{"compound": "theta-Al2O3", "space_group": "C2/m", "system": "F on O's site, on the O site with 3 Al neighbours at a mean 1.79 Å, net spin 0 μB at charge +1 and 1 μB at charge 0, in a metastable form at charge +1", "method": "DD-r²SCAN", "remark": "one charge is never the lowest (negative U); from an extrapolated curve; such values missed their lab check", "ΔE_rel at q = 0, initial geometry q = +1 [eV]": 2.91, "Huang–Rhys factor for lattice relaxation after the charge-state change +1 → 0, evaluated in charge state 0": 48}
{"compound": "amorphous In-Zn mixed oxide with a molar In-to-Zn ratio of 5:1", "system": "O atom (bonded to 2 In and 1 Zn; 2.73 Å from the defect) at interstitial H (charge +1; as a hydroxyl; nearest metals Zn at 2.5 Å, In at 2.6 Å, In at 2.6 Å, In at 3.0 Å and Zn at 3.2 Å)", "method": "HSE06 on r²SCAN geometries", "remark": "such values missed their lab check; a learned potential made the glass", "C_Q(¹⁷O) [MHz]": 5.38}
{"compound": "the reaction H2O* → OH* + H* on Mo(321) precovered with 10.8 F per nm²", "system": "1.11 nm² cell", "method": "r²SCAN+rVV10//rev-vdW-DF2", "remark": "the same calculation in rev-vdW-DF2 missed its lab check on clean surfaces' barriers; the barrier may be too high, as the path starts above the reactants' lowest state; the layer rearranges into a higher form than its reference, and a lower one may exist", "activation energy (E_a) relative to the adsorbed reactant state [eV]": 0.84, "reverse barrier height, E_b,rev, from products at infinite separation on the surface [eV]": 1.75, "saddle-point energy with respect to the gaseous reactant [eV]": 0.24}
{"compound": "vacancy-compensated Y-doped Hf0.5Zr0.5O2 in the antipolar Pbca structure, 12.5% Y on cation sites, 3.12% V_O on O sites", "system": "Hf14Zr14Y4O62 SQS supercell, one configuration, matched to the polar phase's (111) plane at +2% biaxial strain, own lowest-energy orientation", "method": "DFT-r2SCAN", "remark": "not checked against measurements", "min(a_pc, b_pc, c_pc) [angstrom]": 5.123, "intermediate pseudocubic lattice constant [angstrom]": 5.180, "longest edge of the pseudocubic cell [angstrom]": 5.285}
{"compound": "HfO2 (monoclinic, (001) orientation) on SiO2 (amorphous)", "system": "O atom (bonded to 2 Si at 1.70 to 1.71 Å and 1 Hf at 2.43 Å; 1.6 Å from the defect's centre; 0.5 Å into the amorphous SiO2 from the interface) at an O vacancy (charge +2; 0.6 Å into the amorphous SiO2 from the interface) in a stack", "method": "PBEsol ΔSCF on HSE06 geometries", "remark": "atoms' shifts narrowly missed their lab check; one small model of the interface; atoms move off their sites; includes this model's interface dipole", "O 1s XPS chemical shift from the mean line inside the monoclinic HfO2 layer of the defect-free stack [eV]": 2.99, "initial-state binding-energy shift ΔE_init of O 1s w.r.t. the interior average of pristine monoclinic-phase HfO2 [eV]": 2.12, "core-hole screening contribution to the O 1s binding energy shift, referenced to the average over interior sites of defect-free m-HfO2 [eV]": 0.87}
{"compound": "Al(CH3)2Cl* → Al(CH3)2* + Cl* on Al/Ni-terminated NiAl(110) with 3.2 preadsorbed PF3 per nm²", "system": "periodic surface cell of 0.94 square nanometres", "method": "optB88-vdW//rev-vdW-DF2", "remark": "the same calculation in rev-vdW-DF2 missed its lab check on clean surfaces' barriers; it may split as it lands; no saddle was found on the path", "maximum energy along the proposed reaction path, relative to the adsorbed reactant [eV]": 0.18}
{"compound": "CF3CHCHC(CF3)O* → CF3CCHC(CF3)O* + H* step on the (101) face of Al/Cu-terminated θ-CuAl2", "method": "r²SCAN+rVV10//rev-vdW-DF2", "remark": "the same calculation in rev-vdW-DF2 missed its lab check; the surface itself rearranges", "activation energy (E_a) relative to the adsorbed reactant state [eV]": 1.42}
{"compound": "amorphous InGaZnO_x (In/Ga/Zn molar ratio 1/2/1)", "system": "20 non-hydroxyl O atoms (those within 4 Å of the defect) at an O vacancy holding two H (charge +2; as one H on metal and a hydroxyl; the missing O was bonded to 2 In, 1 Ga and 1 Zn; nearest metals Zn at 2.0 Å, In at 2.2 Å, In at 2.3 Å, Ga at 2.5 Å and In at 3.4 Å)", "method": "DFT-r2SCAN", "remark": "not checked against measurements; a learned potential made the glass; without the cell's charged background, about 0.2 eV higher per unit of positive charge", "site-averaged initial-state O 1s CLBE shift relative to the same sites without the defect [eV]": 0.23}
{"compound": "Hf", "space_group": "P63/mmc", "system": "in shear on (10-10) along [-12-10], other stresses relaxed", "method": "DFT-r2SCAN", "remark": "this method missed its lab check", "ideal shear strength (ISS) taken as the first peak in true stress [GPa]": 5.11, "theoretical strength as a fraction of the shear modulus (τ_th/μ)": 0.082}
{"compound": "amorphous Ga-Zn mixed oxide with a molar Ga-to-Zn ratio of 5:1", "system": "O atom (bonded to 3 Ga; 2.80 Å from the defect) at an O vacancy holding one H (charge -1; as H on metal; the missing O was bonded to 3 Ga; nearest metals Ga at 1.8 Å, Ga at 1.8 Å, Ga at 2.5 Å, Ga at 3.4 Å and Ga at 3.7 Å)", "method": "DFT-r2SCAN", "remark": "such values missed their lab check; a learned potential made the glass; metals trap two of the electrons", "C_Q(¹⁷O) [MHz]": 4.79, "asymmetry parameter η of the electric field gradient tensor": 0.44}
{"compound": "saddle point for the gas-phase HfF4 + PH3 → Hf(PH2)F3 + HF protonolysis reaction", "system": "on the singlet potential energy surface", "method": "ωB97X-D3(BJ)", "Hf···F separation in the bond undergoing cleavage [angstrom]": 2.21, "MBO of the breaking Hf–F bond": 0.40, "H···P separation in the bond undergoing cleavage [angstrom]": 1.82, "MBO of the breaking H–P bond": 0.35, "Hf···P separation in the nascent bond [angstrom]": 2.74, "MBO of the forming Hf–P bond": 0.69}
{"compound": "α-quartz germanium dioxide", "space_group": "P3_121", "system": "arsenic in an interstitial position (As_i), in the energetically most favorable arrangement on its migration route", "method": "DFT-r2SCAN", "remark": "a rival form or path lies close; not checked against measurements", "lowest eigenvalue of the elastic dipole tensor in charge state -1, with the Fermi level at the VBM (positive for lattice expansion) [eV]": 5.5, "P_2 (principal elastic dipole components ordered P_1 ≤ P_2 ≤ P_3, positive = expansive), q = -1, E_F = E_VBM [eV]": 7.9, "elastic dipole tensor, max. principal value (q = -1, E_F at VBM, > 0 for expansion) [eV]": 14.1}